DFT results

Crystal	Case	Functional	Remark	Result
O on N's site with added H near the interface of Al2O3 on Al0.25Ga0.75N(0001)	3.6 Å from the Al2O3/Ga-face Al0.25Ga0.75N(0001) interface (interface 1), on the Al0.25Ga0.75N side	TASK	one site in one model; a metastable level in HSE06; the passivant doesn't stay bonded at the defect; the same calculation in HSE06 missed its lab check	Fermi level position above the Al0.25Ga0.75N VBM where the stable charge state changes between +2 and +1 3.03 eV; Fermi level position above the Al0.25Ga0.75N VBM where the stable charge state changes between +1 and 0 0.60 eV
Ga_Si near the SiO2/Al0.25Ga0.75N polar-face interfaces	1.8 Å into amorphous SiO2 from interface 1 (metal-polar Al0.25Ga0.75N(0001)/SiO2), site bonded to 4 O	HISS	one site in one model; involves a charge at which the stack's own anions bond to each other; the same calculation in HSE06 missed its lab check	Fermi level position above the Al0.25Ga0.75N VBM where the stable charge state changes between +1 and 0 1.13 eV
V_Al near the Si3N4/Al0.25Ga0.75N interface on the polar faces of Al0.25Ga0.75N	depth 1.4 Å in Al0.25Ga0.75N, interface 2 = N-polar (000-1) Al0.25Ga0.75N meeting Si3N4, 4 N nearest neighbours	TASK	one site in one model; a metastable level in HSE06; includes a wider rearrangement of the stack; the same calculation in HSE06 missed its lab check	Fermi level position above the Al0.25Ga0.75N VBM where the stable charge state changes between +3 and +2 0.85 eV; Fermi level position above the Al0.25Ga0.75N VBM where the stable charge state changes between +2 and +1 0.67 eV